DFT results

| Compound | Symmetry | Case | Functional | Remark | Result |
|---|---|---|---|---|---|
| Ta2PtAl3 | R-3m, no. 166 | neutral Pt_Ta defect, cell size N_atoms = 24 | r2SCAN+D3(BJ)-ATM | - | density of states within about 0.4 eV of the Fermi level 0.403 states/eV per atom |
| NiO | R-3m, no. 166 | Mn_Ni defect, 1/14 substitution | PBEsol | - | substitution energy -1.42 eV |
| NiSe2 | P-3m1, no. 164 | freestanding sheet, 3 layers thick | r2SCAN+D3(BJ) | - | cleavage energy 0.66 J/m2 |
| Sr2SnO4 | Cmce | Sc substituting for Sn, 16.7% Sc | r2SCAN+D3(BJ)-ATM | - | net spin moment of the cell 0.999 μB; largest spin moment on one atom 0.237 μB |
| LuNbO4 | C2/m, no. 12 | - | HSE06 | - | calculated band gap 4.98 eV |
| Mn2NiGe | P4/mmm, no. 123 | neutral Mn_Ni defect, cell size N_atoms = 32 | r2SCAN | - | mean outward shift of the defect site's first shell of neighbours 0.030 Å; largest shift of a host atom 0.071 Å |
| IrPt2AgO6 | R3 | - | SevenNet-0 (machine-learned potential) | - | bulk modulus 125 GPa |
| TiNiCo2Al10 | I4/mmm, no. 139 | - | PBEsol | - | volume 14.7 Å³/atom |
| In3Al4As5Sb2 | Cm | - | PBEsol | - | calculated gap between filled and empty levels 0.198 eV |
| CrWN2 (11-20) | R3m, no. 160 | film thickness 8.5 Å | HISS | not the ground state | largest spin moment on one atom 3.353 μB |
| BaSnS3 (010) | Pnma, no. 62 | film thickness 7.9 Å | HSEsol | - | ionization energy 6.06 eV |
| Be2Nb3 | P4/mbm, no. 127 | - | rMS-RPBEl | - | density of states within about 0.4 eV of the Fermi level 0.918 states/eV per atom |
| ordered TiSnS0.5Se3.5 | P3m1, no. 156 | neutral Se_i defect, 36-atom supercell, referenced to the pure elements | PET-OMat-S (machine-learned potential) | doubtful: it includes the strain energy of another functional's geometry | defect formation energy 1.40 eV |
| LaCuHf2N4 | Cmcm, no. 63 | Ba_La defect, 1/6 substitution | r2SCAN | - | substitution energy 2.71 eV |
| MgCuAs | P3m1 | (11-20) surface, 4.1 Å film | HSE06 | - | ionization energy 5.06 eV |
| Hf2NiCu3Al2 | P3m1, no. 156 | - | r2SCAN | - | volume 14.8 Å³/atom |
| Hf2TaZr3GaBi2 | Amm2, no. 38 | - | r2SCAN | doubtful: the reference from which the result counts may be unsound | energy of mixing from Hf3Zr3GaBi2 and Ta3Zr3GaBi2 in the P-62m structure -6.550 meV/atom |
| Nb8Ge | Fmmm, no. 69 | neutral Ge_Nb defect (next to 2 Ge and 12 Nb), cell size N_atoms = 36 | HSE06 | - | density of states within about 0.4 eV of the Fermi level 0.723 states/eV per atom |
| FeNi2 (110) | I4/mmm, no. 139 | film thickness 5.2 Å | PBEsol | - | surface energy 2.74 J/m2 |
| Ti5GeSi2 | Fmmm | neutral N interstitial, 32-atom cell | r2SCAN | - | density of states within about 0.4 eV of the Fermi level 0.870 states/eV per atom |
| Ti3VRu8Ni4 | I4/mmm, no. 139 | - | HSE06 | - | volume 12.8 Å³/atom |
| AgIn2 | Fm-3m, no. 225 | neutral V_In defect, In-rich case, periodic cell with 24 atoms | optB88-vdW | doubtful | defect formation energy 1.00 eV |
| LaCoGeN (100) | P4/nmm, no. 129 | film thickness 9.6 Å | r2SCAN+rVV10 | - | surface energy 1.85 J/m2 |
| TaNbC | P3m1 | neutral Ta vacancy, 27-atom cell | vdW-DF-C09 | - | density of states within about 0.4 eV of the Fermi level 0.490 states/eV per atom |
| Ca2BiO4 | Fd-3m, no. 227 | neutral V_Bi defect, cell size N_atoms = 56 | PBEsol | - | density of states within about 0.4 eV of the Fermi level 0.258 states/eV per atom |
| BaRu2BP | I4mm, no. 107 | - | r2SCAN | - | volume 18.8 Å³/atom |
| CuInHf2O6 | R3, no. 146 | neutral V_In defect, cell size N_atoms = 40 | r2SCAN+D3(BJ) | doubtful | calculated widest gap near the Fermi level 2.398 eV |
| CaFe2Ni3 | P6/mmm, no. 191 | Na_Ca defect, 1/6 substitution | PBEsol | - | substitution energy 1.74 eV |
| MgCoAs | Pnma, no. 62 | Zn_Mg defect, 1/8 substitution | HSE06 | - | density of states within about 0.4 eV of the Fermi level 0.196 states/eV per atom; spin polarisation near the Fermi level 43.73 %; net spin moment of the cell 10.01 μB; largest spin moment on one atom 1.530 μB |
| ordered In0.125Ga0.25Al0.625N | Pmm2, no. 25 | neutral V_N defect (site 3 of 6), 32-atom supercell, referenced to the pure elements | PBEsol | - | defect formation energy 4.00 eV |
| MgZrAuAg | F-43m, no. 216 | Nb_Zr defect, 1/8 substitution | PBEsol | - | substitution energy 1.40 eV |
| CaZn11 | I41/amd, no. 141 | Hg_Zn defect (site 3 of 3), 1/22 substitution | r2SCAN | - | substitution energy 0.45 eV |